First-principles data

gaseous Hf(OtBu)4 (name: tetrakis(tert-butoxo)hafnium) was studied in ωB97M-V//ωB97X-D3(BJ) (remark: the ion is at best metastable), where its Hf 5d AO contribution to the excess-electron MO (optimized anion) equals 57 %, its Hf 6s AO contribution to the excess-electron MO (optimized anion) equals 33 %, its contribution from outside the free atoms' occupied shells to the extra electron's orbital in the optimised anion equals 4 % and its root-mean-square orbital radius r_rms of the excess electron (relaxed anion) equals 1.9 Å.
Within ωB97M-V//ωB97X-D3(BJ), gaseous HfCl(NH2)2 (name: diamidochlorohafnium) is found to have a Hf 5d AO contribution to the excess-electron MO (optimized anion) of 44 %, a Hf 6s AO contribution to the excess-electron MO (optimized anion) of 43 %, a contribution from outside the free atoms' occupied shells to the extra electron's orbital in the optimised anion of 9 % and a root-mean-square orbital radius r_rms of the excess electron (relaxed anion) of 2.4 Å.
gaseous HfCp2Cl (name: chlorobis(cyclopentadienyl)hafnium) was studied in ωB97M-V//ωB97X-D3(BJ), where its Hf 5d AO contribution to the excess-electron MO (optimized anion) equals 57 %, its C 2p AO contribution to the excess-electron MO (optimized anion) equals 27 %, its Hf 6s AO contribution to the excess-electron MO (optimized anion) equals 11 % and its root-mean-square orbital radius r_rms of the excess electron (relaxed anion) equals 2.1 Å.
Within ωB97M-V//ωB97X-D3(BJ), gaseous HfH2F2 (name: difluorodihydridohafnium) is found to have a Hf 5d AO contribution to the excess-electron MO (optimized anion) of 73 %, a Hf 6s AO contribution to the excess-electron MO (optimized anion) of 14 %, a contribution from outside the free atoms' occupied shells to the extra electron's orbital in the optimised anion of 11 % and a root-mean-square orbital radius r_rms of the excess electron (relaxed anion) of 1.8 Å.
gaseous Hf(CH2SiMe3)Cl3 (name: trichloro(trimethylsilylmethyl)hafnium) was studied in ωB97M-V//ωB97X-D3(BJ), where its Hf 5d AO contribution to the excess-electron MO (optimized anion) equals 63 %, its Hf 6s AO contribution to the excess-electron MO (optimized anion) equals 18 %, its Cl 3p AO contribution to the excess-electron MO (optimized anion) equals 7 %, its contribution from outside the free atoms' occupied shells to the extra electron's orbital in the optimised anion equals 8 % and its root-mean-square orbital radius r_rms of the excess electron (relaxed anion) equals 1.8 Å.
Within ωB97M-V//ωB97X-D3(BJ), gaseous Hf(tBu)Cl3 (name: (tert-butyl)trichlorohafnium) is found to have a Hf 5d AO contribution to the excess-electron MO (optimized anion) of 66 %, a Hf 6s AO contribution to the excess-electron MO (optimized anion) of 17 %, a Cl 3p AO contribution to the excess-electron MO (optimized anion) of 7 %, a contribution from outside the free atoms' occupied shells to the extra electron's orbital in the optimised anion of 8 % and a root-mean-square orbital radius r_rms of the excess electron (relaxed anion) of 1.8 Å.
gaseous HfCp2 (name: bis(cyclopentadienyl)hafnium) was studied in ωB97M-V//ωB97X-D3(BJ) (remark: more diffuse functions might bind the anion more), where its Hf 5d AO contribution to the excess-electron MO (optimized anion) equals 62 %, its C 2p AO contribution to the excess-electron MO (optimized anion) equals 20 %, its Hf 6s AO contribution to the excess-electron MO (optimized anion) equals 6 %, its contribution from outside the free atoms' occupied shells to the extra electron's orbital in the optimised anion equals 11 % and its root-mean-square orbital radius r_rms of the excess electron (relaxed anion) equals 2.3 Å.